{"formula": "HfZrO4", "sg": "Pc", "case": "F on O's site next to Si on Hf's site, polar orthorhombic phase, Hf and Zr in alternate (001) planes, charge +1, at a 3-fold site of O, C1 symmetry, local vibrational mode: the 3rd highest of 3, mostly of atoms other than the defect's Si and F", "xc": "r2SCAN meta-GGA", "fraction of the mode's kinetic energy on one O atom 1.64 Å from the defect Si atom": 0.40, "fraction of the mode's kinetic energy on one O atom 1.62 Å from the defect Si atom": 0.29, "fraction of the mode's kinetic energy on one O atom 1.63 Å from the defect Si atom": 0.18, "fraction of the mode's kinetic energy on one O atom 1.71 Å from the defect Si atom": 0.07, "kinetic energy distribution (KED) fraction for the Si atom in the defect": 0.02}
{"formula": "wurtzite GaN", "case": "B–P complex (BGa–PN), charge 0, Cs symmetry, local vibrational mode: the 6th highest of 7, in a phonon gap", "xc": "r2SCAN meta-GGA", "kinetic energy distribution (KED) fraction for the B atom in the defect": 0.21, "fraction of the mode's kinetic energy on one N atom 1.65 Å from the defect B atom": 0.20, "proportion of the vibrational mode's kinetic energy carried by an N neighbour 1.64 Å away from the B of the defect (greater share of 2 such neighbours)": 0.13, "KE(N)/KE(mode) for N at 1.64 Å from defect B (lower ratio of 2 such atoms)": 0.12, "kinetic energy distribution (KED) fraction for one phosphorus atom 1.96 Å from the defect's boron": 0.12, "mode KE fraction on one nearby Ga": 0.04}
{"formula": "cubic BAs", "sg": "F-43m", "case": "C on As's site next to interstitial H, charge 0, C3v symmetry, local vibrational mode: the 8th highest of 9, 2-fold degenerate, in a phonon gap", "xc": "r2SCAN meta-GGA", "kinetic energy distribution (KED) fraction for the C atom in the defect": 0.33, "largest single-atom fractional contribution to the mode kinetic energy among the 3 B neighbors 1.70 Å away from the C of the defect": 0.15, "kinetic energy fraction of the mode localized on the 2nd largest contributor of the 3 B neighbors at 1.70 Å from the defect C": 0.15, "mode KE fraction on one B at 1.70 Å from defect C (3rd highest of 3 values)": 0.12, "kinetic energy distribution (KED) fraction for one boron atom 1.42 Å from the defect's hydrogen": 0.07, "kinetic energy distribution (KED) fraction for the H atom in the defect": 0.03}
{"formula": "wurtzite ZnO", "sg": "P63mc", "case": "Cu on Zn's site next to Si on Zn's site, charge +2, C1 symmetry, local vibrational mode: the 3rd highest of 4, mainly a stretch of O-Si", "xc": "r2SCAN meta-GGA", "kinetic energy distribution (KED) fraction for the Si atom in the defect": 0.44, "fraction of the mode's kinetic energy on an O atom 1.67 Å from the defect's Si (largest fraction among 3 such atoms)": 0.34, "mode kinetic energy fraction on O at 1.67 Å from the defect Si atom (2nd highest value among 3 such neighbors)": 0.11, "KE(O)/KE(mode) for O at 1.67 Å from defect Si (3rd highest ratio of 3 such atoms)": 0.08, "angle between the c axis and the displacement of the defect Si atom [deg]": 20}
{"formula": "3C-SiC", "case": "C–C complex (CSi–CSi), 3C polytype, charge +1, Cs symmetry, local vibrational mode: the highest of 5", "xc": "r2SCAN meta-GGA", "remark": "may lie within the host's longitudinal optical band", "share of the mode's kinetic energy on the defect's C with the shorter distance to its nearest C": 0.52, "weight in the mode's kinetic energy distribution (KED) of a single C at 1.54 Å from the defect C, highest of 3 such atoms": 0.15, "proportion of the mode's vibrational kinetic energy localised on one C neighbour 1.54 Å from the C of the defect (2nd highest of 3 such neighbours)": 0.09, "mode kinetic energy fraction on the 3rd largest contributor of the 3 C neighbours 1.54 Å from the defect's C": 0.08, "deviation of the local-mode displacement from a ⟨111⟩ direction for the defect C atom having the shorter C–C nearest-neighbour distance [deg]": 21}
{"formula": "HfO2", "sg": "Pca21, orthorhombic", "case": "Mg–Si complex (MgHf–SiHf), charge -2, C1 symmetry, local vibrational mode: the highest of 2, mainly a stretch of O-Si", "xc": "r2SCAN meta-GGA", "remark": "the structure may be metastable in r2SCAN", "fraction of the mode's kinetic energy on one O atom 1.68 Å from the defect Si atom": 0.69, "kinetic energy distribution (KED) fraction for the Si atom in the defect": 0.18, "fraction of the mode's kinetic energy on one O atom 1.95 Å from the defect Si atom": 0.02}
{"formula": "zinc blende GaAs", "sg": "F-43m, cubic", "case": "O–O complex (OAs–OAs), charge +2, C2v symmetry, local vibrational mode: the 3rd highest of 6, shared by the defect's O and O", "xc": "r2SCAN meta-GGA", "proportion of the vibrational mode's kinetic energy carried by one atom of the defect's oxygen pair": 0.46, "E_kin(atom)/E_kin(mode) for the other of the two O atoms in the defect": 0.45, "kinetic energy distribution (KED) fraction for one gallium atom 1.99 Å from the defect's oxygen": 0.03, "displacement angle θ relative to ⟨111⟩ (one O of the two in the defect) [deg]": 23}
{"formula": "CuAu-I ordered In0.5Ga0.5As", "sg": "P-4m2, tetragonal", "case": "S–vacancy complex (SAs–VGa), In and Ga in alternate (001) planes (the real alloy is mostly random), charge -2, Cs symmetry, local vibrational mode: the highest of 2, mainly a stretch of Ga-S", "xc": "r2SCAN meta-GGA", "kinetic energy distribution (KED) fraction for the S atom in the defect": 0.78, "kinetic energy distribution (KED) fraction for one gallium atom 2.37 Å from the defect's sulfur": 0.14, "angle between the c axis and the displacement of the defect S atom [deg]": 39}
{"formula": "bixbyite In2O3", "sg": "Ia-3, cubic", "case": "Al–Si complex (AlIn–SiIn), charge +1, C1 symmetry, local vibrational mode: the 8th highest of 8 found about its light atoms, mostly of atoms other than the defect's Si and Al, in a phonon gap", "xc": "r2SCAN meta-GGA", "remark": "the structure may be metastable in r2SCAN; the defect has a further local mode, which wasn't calculated; may lie within the host's longitudinal optical band", "fraction of the mode's kinetic energy on one O atom 1.85 Å from the defect Al atom": 0.14, "fraction of the mode's kinetic energy on one O atom 1.96 Å from the defect Al atom": 0.11, "fraction of the mode's kinetic energy on one O atom 1.97 Å from the defect Al atom": 0.09, "kinetic energy distribution (KED) fraction for the Al atom in the defect": 0.06, "fraction of the mode's kinetic energy on one O atom 1.95 Å from the defect Al atom": 0.06, "fraction of the mode's kinetic energy on one O atom 1.69 Å from the defect Si atom": 0.04}
{"formula": "zinc blende AlAs", "case": "Be–H complex (Be_Al–H_i), charge 0, C3v symmetry, local vibrational mode: the 3rd highest of 5, a bend or wag of H across its bonds to As and Be, 2-fold degenerate", "xc": "r2SCAN meta-GGA", "remark": "may lie within the host's longitudinal optical band", "kinetic energy distribution (KED) fraction for the H atom in the defect": 0.45, "largest single-atom fractional contribution to the kinetic energy of the mode among 3 nearby aluminum atoms": 0.11, "fraction of the mode's kinetic energy on a nearby Al atom (2nd largest contribution among 3 such atoms)": 0.10, "mode kinetic energy fraction on the 3rd-largest contributor of 3 nearby Al atoms": 0.10, "kinetic energy distribution (KED) fraction for the Be atom in the defect": 0.04, "fraction of the mode's kinetic energy on one As atom 1.52 Å from the defect H atom": 0.03}
{"formula": "wurtzite AlN", "case": "Y–N complex (Y_Al–N_i), charge -1, Cs symmetry, local vibrational mode: the 2nd highest of 2, mainly a stretch of Al-N", "xc": "r2SCAN meta-GGA", "remark": "may lie within the host's longitudinal optical band", "kinetic energy distribution (KED) fraction for the N atom in the defect": 0.31, "squared amplitude of the normalized mass-weighted eigenvector on one N atom at a distance of 1.49 Å from the defect N": 0.31, "fraction of the mode's kinetic energy on one Al atom 1.75 Å from the defect N atom": 0.10, "mode KE fraction on one nearby Al": 0.10, "angle between the c axis and the displacement of the defect N atom [deg]": 68}
{"formula": "monoclinic ZrO2", "sg": "P21/c", "case": "C on O's site next to Hf on Zr's site, charge +4, at a 3-fold site of O, C1 symmetry, local vibrational mode: the highest of 3", "xc": "r2SCAN meta-GGA", "remark": "the structure may be metastable in r2SCAN", "kinetic energy distribution (KED) fraction for the C atom in the defect": 0.61, "fraction of the mode's kinetic energy on one O atom 1.30 Å from the defect C atom": 0.29, "fraction of the mode's kinetic energy on one O atom 1.32 Å from the defect C atom": 0.09}
{"formula": "α-quartz SiO2", "sg": "P3221, trigonal", "case": "F–Sn complex (FO–SnSi), charge 0, C1 symmetry, local vibrational mode: the only one, mainly a stretch of Si-F, in a phonon gap", "xc": "r2SCAN meta-GGA", "kinetic energy distribution (KED) fraction for the F atom in the defect": 0.46, "kinetic energy distribution (KED) fraction for one silicon atom 1.58 Å from the defect's fluorine": 0.43, "angle between the c axis and the displacement of the defect F atom [deg]": 66}
{"formula": "rock salt MgO", "case": "Al–H complex (Al_Mg–H_i), charge 0, Cs symmetry, local vibrational mode: the 2nd highest of 4", "xc": "r2SCAN meta-GGA", "kinetic energy distribution (KED) fraction for the H atom in the defect": 0.97, "angle between ⟨110⟩ and the displacement of the defect H atom [deg]": 0}
{"formula": "2H-WS2", "case": "C–C complex (CS–CS), 2H polytype, at the measured lattice, charge 0, D3h symmetry, local vibrational mode: the 2nd highest of 5, shared by the defect's C and C", "xc": "r2SCAN meta-GGA", "proportion of the vibrational mode's kinetic energy carried by one atom of the defect's carbon pair": 0.48, "E_kin(atom)/E_kin(mode) for the other of the two C atoms in the defect": 0.48, "tilt of the oscillation direction away from the c-axis for one of the two C atoms of the defect complex [deg]": 0}
{"formula": "rhombohedral LaAlO3", "sg": "R-3c, rhombohedral", "case": "Hf–N complex (HfAl–NO), charge 0, C1 symmetry, local vibrational mode: the only one found about its light atoms, an asymmetric Al-N-Hf stretch", "xc": "r2SCAN meta-GGA", "remark": "the structure changed as it relaxed", "kinetic energy distribution (KED) fraction for the N atom in the defect": 0.77, "fraction of the mode's kinetic energy on one Al atom 1.86 Å from the defect N atom": 0.04, "angle between the c axis and the displacement of the defect N atom [deg]": 56}